Simulation summary

## the reaction (Cp)* → cyclo[CCHCHCHCH]* + H* on Al-terminated NiAl(100)
rev-vdW-DF2 results
remark: a much lower path may exist
C-H distance in the transition state (breaking bond): 1.52 Å
magnitude of the transition state's imaginary frequency (rigid slab): 321 cm-1
net Bader charge on the adsorbate in the transition state: -2.22 e
zero-point correction to the forward barrier: -0.16 eV

## decomposition of CH3CH2OH* to CH3CHOH* + H* over Mo(110) in the presence of coadsorbed cyclopentadienyl (Cp) at 2.3 nm⁻², 1.75 nm² surface supercell
rev-vdW-DF2 results
C-H distance in the transition state (breaking bond): 1.54 Å
magnitude of the transition state's imaginary frequency (rigid slab): 967 cm-1
net Bader charge on the adsorbate in the transition state: -0.43 e
zero-point correction to the forward barrier: -0.15 eV

## the reaction Rh(acac)3* → Rh(CH3C(O)CHC(CH2)O)(acac)2* + H* on Rh(111) precovered with 15.9 Zn per nm², 1.57 nm² cell, acac: acetylacetonate
rev-vdW-DF2 results
C-H distance in the transition state (breaking bond): 1.69 Å
magnitude of the transition state's imaginary frequency (rigid slab): 1081 cm-1
net Bader charge on the adsorbate in the transition state: -0.65 e
zero-point correction to the forward barrier: -0.24 eV

## chd* → cyclo[CH2CHCHCHCHCH]* + H* over iridium (111) precovered with 2.9 PF3 adsorbates per nm², 1.03 nm² cell, chd: 1,3-cyclohexadiene
rev-vdW-DF2 results
C-H distance in the transition state (breaking bond): 1.52 Å
magnitude of the transition state's imaginary frequency (rigid slab): 782 cm-1
net Bader charge on the adsorbate in the transition state: 0.00 e
zero-point correction to the forward barrier: -0.11 eV

## reaction Ru(dmpd)2* → Ru(CH3C(CH)CHC(CH2)CH3)(dmpd)* + H* on Ru(10-15) precovered with 1.2 dmpd per nm², 1.69 nm² cell, dmpd: 2,4-dimethylpentadienyl
rev-vdW-DF2 results
C-H distance in the transition state (breaking bond): 1.48 Å
magnitude of the transition state's imaginary frequency (rigid slab): 547 cm-1
net Bader charge on the adsorbate in the transition state: -1.04 e
zero-point correction to the forward barrier: -0.08 eV

## decomposition of chemisorbed or physisorbed CH3CH(CH3)N to surface-bound CH3CH(CH2)N and H on Co/Si-terminated CoSi2(110)
rev-vdW-DF2 results
C-H distance in the transition state (breaking bond): 1.62 Å
magnitude of the transition state's imaginary frequency (rigid slab): 822 cm-1
net Bader charge on the adsorbate in the transition state: -1.60 e
zero-point correction to the forward barrier: -0.15 eV

## the reaction Ni(CH2CHCH2)(Cp)* → Ni(CH2CHCH)(Cp)* + H* on Si-terminated NiSi2(111) precovered with 5.2 CH2CHCH2 per nm², 1.15 nm² cell
rev-vdW-DF2 results
remark: the layer has a lower arrangement that the search missed; the surface itself rearranges; counts from the reactant's rearranged layer; the top may be too high, as its layer is in a higher form than the reactant's; the search may have missed a lower arrangement of the layer
C-H distance in the transition state (breaking bond): 1.67 Å
magnitude of the transition state's imaginary frequency (rigid slab): 837 cm-1
net Bader charge on the adsorbate in the transition state: -0.75 e
zero-point correction to the forward barrier: -0.20 eV

## reaction Ni(Me-amd)2* → Ni(CH3NC(CH3)NCH2)(Me-amd)* + H* on Ni/Si-terminated NiSi(010) (axes b < a < c), Me-amd: N,N'-dimethylacetamidinate
rev-vdW-DF2 results
remark: the surface itself rearranges; the barrier may be too low, as DFT didn't follow the whole path
C-H distance in the transition state (breaking bond): 2.10 Å
magnitude of the transition state's imaginary frequency (rigid slab): 130 cm-1
net Bader charge on the adsorbate in the transition state: -1.49 e
zero-point correction to the forward barrier: -0.18 eV